Computed values

crystal; space group; system; method; remark; result
orthorhombic RbNa2H3; Immm; uniaxially strained by +1.5% along [001], zero transverse strain; DFT-HSE06; -; "mean nearest-neighbour distance 2.442 Å; shortest Na nearest-neighbour distance 2.302 Å; distance from Na to its farthest first-shell neighbor 2.388 Å"
trigonal Be6Te5O; P31m; -; DFT-r2SCAN; -; average volume per atom 19.3 Å³/atom
rhombohedral ordered Ca2AsBr0.5I0.5; R-3m; -; DFT-PBEsol; -; low-frequency dielectric constant 13.3
rhombohedral PtN2O2; R-3m; pressurized to 2 GPa; SevenNet-l3i5+D3(BJ) (machine-learned potential); without LO-TO splitting; maximum zone-center phonon frequency (no LO-TO splitting) 2447 cm^-1
tetragonal ordered In0.8Al0.2Sb; I-4m2; -; r2SCAN+D3(BJ)-ATM; -; calculated band gap 0.37 eV
monoclinic SnWMoSe6; Cm; -; r2SCAN+rVV10; without LO-TO splitting; maximum zone-center phonon frequency (no LO-TO splitting) 314 cm^-1
trigonal NaCaLaBr6; P3; under biaxial strain of -1.5% in the (11-20) plane; DFT-PBEsol; -; "energy relative to the unstrained structure 2.021 meV/atom; average in-plane normal stress (+ tensile, − compressive) -0.796 GPa"
FeCo2AlC; P4/mmm; -; MACE-MPA-0 (machine-learned potential); -; bulk modulus K 212 GPa
tetragonal CuPd2Sn; P4/mmm; -; vdW-DF-cx; -; electronic DOS in a window of about ±0.4 eV centered on the Fermi energy 0.397 states/eV per atom
orthorhombic PtAuCuZn; Pmmm; -; DFT-r2SCAN; -; calculated band gap 0.00 eV
monoclinic K2ThSnS4; P2/m; -; HISS+SOC; -; m_e* 0.74 mₑ
trigonal Ba2MgO3; P-3m1; -; PBE0; -; calculated band gap 4.22 eV
tetragonal Fe2CuPt; P4/mmm; -; DFT-r2SCAN; -; average volume per atom 12.8 Å³/atom
tetragonal Ti4Fe; I4/m; pressurized to 12 GPa; r2SCAN-L; -; average volume per atom 14.2 Å³/atom
triclinic ordered AgZnAl0.5Ga0.5S3; P1; -; DFT-PBEsol; -; "Voigt–Reuss–Hill shear modulus 25.94 GPa; Young's modulus E in the Hill approximation 69.71 GPa; ν_VRH 0.344; polycrystalline longitudinal sound velocity 5.013 km/s; transverse acoustic velocity v_T in polycrystalline form 2.447 km/s"
Pd; -; under biaxial strain of -1.6% in the (110) plane; DFT-HSE06; -; "electronic DOS in a window of about ±0.2 eV centered on the Fermi energy 1.480 states/eV per atom; average Fermi velocity 3.878 10⁵ m/s; energy relative to the unstrained structure 4.715 meV/atom; average in-plane normal stress (+ tensile, − compressive) -3.295 GPa"